Computed values

compound & symmetry & case & functional & remark & result & lab value \\
\hline
In6P5As & P-4m2 & C substituting for P (site 2 of 3), 1 in 10 & DFT (LDA) & doubtful: it includes the strain energy of another functional's geometry & ΔE_sub 3.49 eV & - \\
F7IPb4 & Cmcm, orthorhombic & neutral vacant lead site (4-fold site), cell size N_atoms = 24 & WC & doubtful: the moment doesn't fit the electron count, so bands are partly filled on this k-mesh & net spin magnetization integrated over the cell 1.152 μB; largest atomic spin magnetic moment 0.227 μB & - \\
Li3AlGa2O6 & Cm & (010) surface, 13.8 Å film & hybrid DFT (HSE06) & - & IP 6.92 eV & - \\
Ca2AlGeAs & P-1 & - & GW (G₀W₀@HSE06) & - & calculated max. energy gap near EF 0.479 eV; calculated gap between the highest occupied and lowest unoccupied levels 0.479 eV & - \\
AsBiGa4P2 & P-42m, tetragonal & - & PBEsol+D3 & - & heat of formation -0.19 eV/atom & - \\
BaIr2BP & I4mm & Ga substituting for B, 1 in 5 & DFT-PBEsol & - & DOS within ~0.4 eV of EF 0.280 states/eV per atom & - \\
As2Cd2Ra & P-3m1, trigonal & (11-20) face, 6.8 Å slab & hybrid DFT (HSE06) & - & EA 3.24 eV & - \\
Al2BCu4InS8 & C2, monoclinic & - & DFT-PBEsol & - & heat of formation -0.61 eV/atom & - \\
CrPdAs & Pnma & - & DFT-PBEsol & - & volume 14.8 Å^3/atom & - \\
Ti3Mo2Si3C8 & P3m1 & Ga substituting for Si (site 1 of 3), 16.7% Ga & r²SCAN+SOC & - & DOS within ~0.4 eV of EF 0.321 states/eV per atom & - \\
SSn & Cmc2_1, orthorhombic & two-dimensional (2D) nanosheet, 5 layers thick & OFR2 & - & IP 4.57 eV & SSn (Pnma): ionisation energy 4.71 eV (single crystal, 300 K, XPS) \\
Cd3S2Se2Te2Zn3 & Cm, monoclinic & - & hybrid DFT (HSE06) & - & calculated band gap 1.22 eV & - \\
C6HfTa5 & P-3m1, trigonal & scandium-on-hafnium substitution, 1 out of 4 & hybrid DFT (HSE06) & - & ΔE_sub 0.09 eV & - \\
Br10HfI2Ti3 & Cm, monoclinic & - & SevenNet-0 (machine-learned potential) & doubtful: it includes the strain energy of another functional's geometry & heat of formation -1.35 eV/atom & - \\
Ge3NiPd3Pt2 & Pm, monoclinic & silicon-on-platinum substitution (4-fold site), 1 out of 8 & hybrid DFT (HSE06) & - & ΔE_sub 2.62 eV & - \\
Sb4Sc3BiSe6Te6 & Pm & - & r²SCAN+D3(BJ) & - & mean nearest-neighbour (NN) distance of scandium for a coordination number of 6 2.818 Å; mean nearest-neighbour (NN) distance of bismuth for a coordination number of 6 2.935 Å & - \\